Compound	Space group	System	Functional	Remark	Result
Cd2HgZnSe4	P-4m2	-	PBEsol	without LO-TO splitting	highest-frequency Γ mode without LO–TO splitting 203 cm⁻¹
CdZnS2	P3m1	+1% biaxial strain in the (0001) plane	r2SCAN	-	lattice parameter along the a axis 4.005 Å; unit cell dimension c 6.533 Å; crystal density 4.428 g/cm3; average distance from each atom to its closest neighbor 2.394 Å; distance from zinc to the closest atom in its first coordination shell 2.328 Å; maximum distance from Zn to its first-shell neighbors 2.412 Å
In2YZn	P4/mmm	-	LDA	-	electronic DOS in a window of about ±0.2 eV centered on the Fermi energy 0.322 states/eV per atom; mean magnitude of the group velocity on the Fermi surface 8.510 10⁵ m/s
Sr4SeTe3	Cmmm	-	TASK	-	calculated energy gap 3.11 eV
ordered Sn0.1Ge0.3Si0.6	R3m	-1.2% biaxial strain in the (0001) plane	HSE06	-	cell volume per atom 21.8 A^3/atom
Ge3STe2	Cm	-	LC-ωPBE	-	calculated min. direct gap 4.598 eV
A15 AuV3	Pm-3n	-	r2SCAN	-	electronic DOS in a window of about ±0.4 eV centered on the Fermi energy 1.334 states/eV per atom; G_Hill 84.06 GPa; aggregate Young's modulus Y (VRH) 222.3 GPa; second-order elastic constant C11 395.6 GPa; second-order elastic constant C12 115.0 GPa; second-order elastic constant C44 58.88 GPa
Ca2Li3	P-3m1	-	r2SCAN	-	heat of formation 0.10 eV per atom